r2SCAN predicts that SrMg5Sb2As2 (space group P-3m1) has a magnetic moment of 0.00 μB/atom. r2SCAN gives sudburyite (PdSb) (space group No. 194) a magnetic moment of 0.00 μB/atom. r2SCAN predicts that SrPbTi2O6 (space group No. 44) has a magnetic moment of 0.00 μB/atom. r2SCAN+rVV10 gives BeThN2 (space group R-3m) a magnetic moment of 0.00 μB/atom. r2SCAN+rVV10 gives LiInI2 (space group No. 166) a magnetic moment of 0.00 μB/atom. r2SCAN+rVV10 gives Pb4Bi2O7 (space group No. 42) a magnetic moment of 0.00 μB/atom. r2SCAN gives KIn(OH)4 (space group No. 82) a magnetic moment of 0.00 μB/atom. r2SCAN predicts that Cu7Al16 (space group No. 225) has a magnetic moment of 0.00 μB/atom. r2SCAN+rVV10 gives BaHgSbP (space group No. 129) a magnetic moment of 0.00 μB/atom. r2SCAN predicts that LiNbO3-type MgTiO3 (space group R3c) has a magnetic moment of 0.00 μB/atom. r2SCAN gives PdP4 (space group No. 14) a magnetic moment of 0.00 μB/atom. r2SCAN+rVV10 predicts that LuB3O6 (space group No. 72) has a magnetic moment of 0.00 μB/atom. r2SCAN gives Sm3GeC (space group No. 221) (remark: 4f moments left out) a magnetic moment of 0.00 μB/atom. r2SCAN predicts that RbAcZr2O6 (space group Pmn21) has a magnetic moment of 0.00 μB/atom. r2SCAN+D4 predicts that TeCl2 (space group No. 34) has a magnetic moment of 0.00 μB/atom. r2SCAN+rVV10 predicts that CsCuO (space group No. 63) has a magnetic moment of 0.00 μB/atom. r2SCAN+rVV10 gives Sn6Nb5Se16 (space group No. 5) a magnetic moment of 0.00 μB/atom. r2SCAN+rVV10 gives TlAlS2 (space group Pnma) a magnetic moment of 0.00 μB/atom. rev-vdW-DF2 gives Ta2Te3 (space group C2/m) a magnetic moment of 0.00 μB/atom. r2SCAN+rVV10 predicts that Ba2AcSbO6 (space group R-3) has a magnetic moment of 0.00 μB/atom. r2SCAN gives Sr(IO3)2 (space group No. 4) a magnetic moment of 0.00 μB/atom. PBEsol predicts that Mo2TcH (space group No. 164) has a magnetic moment of 0.00 μB/atom. r2SCAN gives LaAu3Al2 (space group No. 191) a magnetic moment of 0.00 μB/atom. r2SCAN+rVV10 predicts that SnB2O3F2 (space group No. 143) has a magnetic moment of 0.00 μB/atom.